{"compound": "wurtzite GaN alloyed with Li and Hf at 2.08% and 4.17% of the cation sites, respectively", "system": "zero stress, single Ga₄₅Hf₂LiN₄₈ SQS, homogeneous polarization switching via the nonpolar h-BN-like phase", "method": "r2SCAN", "remark": "not checked against measurements", "activation barrier for ferroelectric switching [meV per formula unit]": 420.3, "energy of the switched state relative to the initial state, with the dopant sites unchanged [meV per formula unit]": -1.1, "half of the polarisation reversal 2P_s along the c-axis [μC/cm²]": 131.1}
{"compound": "polar orthorhombic (Pca21) Hf0.5Zr0.5O2 with Al on 3.12% of the cation sites, Sc on 3.12% of the cation sites and compensating vacancies on 1.56% of the O sites", "system": "stress-free, one quasi-random Hf15Zr15AlScO63 cell, lowest unconstrained path found for polarization reversal in 32 formula units", "method": "r2SCAN", "remark": "not checked against measurements", "activation barrier for ferroelectric switching [meV per formula unit]": 33.0}
{"compound": "wurtzite GaN alloyed with Li and Zr at 12.5% and 25% of the cation sites, respectively", "system": "σ = 0, Ga₃₀Zr₁₂Li₆N₄₈ SQS (one configuration), lowest path found for P reversal of 48 f.u., no constraint on the path", "method": "r2SCAN+rVV10", "remark": "not checked against measurements", "activation barrier for ferroelectric switching [meV per formula unit]": 64.8}
{"compound": "polar orthorhombic (Pca21) HfO2 with Sc on 6.25% of the cation sites and compensating vacancies on 1.56% of the O sites", "system": "(001) film at -1% biaxial strain, one quasi-random Hf30Sc2O63 cell, uniform polarization reversal through the tetragonal structure", "method": "r2SCAN+rVV10", "remark": "not checked against measurements", "activation barrier for ferroelectric switching [meV per formula unit]": 67.8, "energy of the switched state relative to the initial state, with the dopant sites unchanged [meV per formula unit]": 6.0, "half of the polarisation reversal 2P_s along the c-axis [μC/cm²]": 53.2}
{"compound": "wurtzite GaN with In on 16.7% of the cation sites", "system": "(0001) film at -3% biaxial strain, one quasi-random Ga40In8N48 cell, uniform polarization reversal through the layered hexagonal structure", "method": "PBEsol", "remark": "not checked against measurements", "activation barrier for ferroelectric switching [meV per formula unit]": 627.8, "energy of the switched state relative to the initial state, with the dopant sites unchanged [meV per formula unit]": 0.2, "half of the polarisation reversal 2P_s along the c-axis [μC/cm²]": 141.6}
{"compound": "Be-doped polar orthorhombic Hf₀.₅Zr₀.₅O₂ (Pca2₁) with Be on 3.12% of cation sites and charge-compensating vacancies on 1.56% of O sites", "system": "(111)-oriented film at 0% epitaxial strain, biaxial, one Zr₁₆Hf₁₅BeO₆₃ special quasirandom structure, uniform switching through the Pbcm phase, oxygen ions passing through the cation planes", "method": "r2SCAN", "remark": "not checked against measurements", "activation barrier for ferroelectric switching [meV per formula unit]": 157.3, "energy of the switched state relative to the initial state, with the dopant sites unchanged [meV per formula unit]": 0.9, "half of the polarisation reversal 2P_s along the c-axis [μC/cm²]": 72.5}
{"compound": "polar orthorhombic (Pca21) HfO2 with Sc on 12.5% of the cation sites and compensating vacancies on 3.12% of the O sites", "system": "(001) film at -2% biaxial strain, one quasi-random Hf28Sc4O62 cell, uniform polarization reversal with the polar and spacer layers swapping roles", "method": "PBEsol", "remark": "not checked against measurements", "activation barrier for ferroelectric switching [meV per formula unit]": 63.0, "energy of the switched state relative to the initial state, with the dopant sites unchanged [meV per formula unit]": 37.1, "half of the polarisation reversal 2P_s along the c-axis [μC/cm²]": 49.4}
{"compound": "polar orthorhombic (Pca21) ZrO₂ with Y on 3.12% of the cation sites and H on 1.56% of the anion sites", "system": "fully relaxed at zero stress, one Zr₃₁YO₆₃H special quasirandom structure, uniform switching path that exchanges the polar and spacer layers", "method": "r2SCAN+rVV10", "remark": "not checked against measurements", "activation barrier for ferroelectric switching [meV per formula unit]": 44.9, "energy of the switched state relative to the initial state, with the dopant sites unchanged [meV per formula unit]": 11.0, "half of the polarisation reversal 2P_s along the c-axis [μC/cm²]": 52.1}
{"compound": "polar orthorhombic (Pca21) HfO2 with Y on 12.5% of the cation sites and Mo on 6.25% of the cation sites", "system": "stress-free, one quasi-random Hf26Y4Mo2O64 cell, uniform polarization reversal through the tetragonal structure", "method": "r2SCAN", "remark": "not checked against measurements; probably an upper bound", "activation barrier for ferroelectric switching [meV per formula unit]": 32.2}
{"compound": "wurtzite ZnO alloyed with Na and Al at 8.33% and 8.33% of the cation sites, respectively", "system": "zero stress, single Zn₄₀Na₄Al₄O₄₈ SQS, homogeneous polarization switching via the nonpolar h-BN-like phase", "method": "LDA", "remark": "not checked against measurements", "activation barrier for ferroelectric switching [meV per formula unit]": 74.4, "energy of the switched state relative to the initial state, with the dopant sites unchanged [meV per formula unit]": 3.3, "half of the polarisation reversal 2P_s along the c-axis [μC/cm²]": 86.6}
{"compound": "wurtzite AlN alloyed with Ca and Hf at 8.33% and 8.33% of the cation sites, respectively", "system": "(0001)-oriented film at +2% epitaxial strain, biaxial, one Al₄₀Ca₄Hf₄N₄₈ special quasirandom structure, uniform switching through the hexagonal layered (h-BN-type) phase", "method": "HSE06 on r2SCAN+rVV10 geometries", "remark": "not checked against measurements", "activation barrier for ferroelectric switching [meV per formula unit]": 237.0}
{"compound": "polar orthorhombic (Pca21) ZrO2 with Ga on 6.25% of the cation sites and compensating vacancies on 1.56% of the O sites", "system": "(001) film at -3% biaxial strain, one quasi-random Zr30Ga2O63 cell, uniform polarization reversal through the tetragonal structure", "method": "r2SCAN+rVV10", "remark": "not checked against measurements", "activation barrier for ferroelectric switching [meV per formula unit]": 57.0, "energy of the switched state relative to the initial state, with the dopant sites unchanged [meV per formula unit]": 39.9, "half of the polarisation reversal 2P_s along the c-axis [μC/cm²]": 54.3}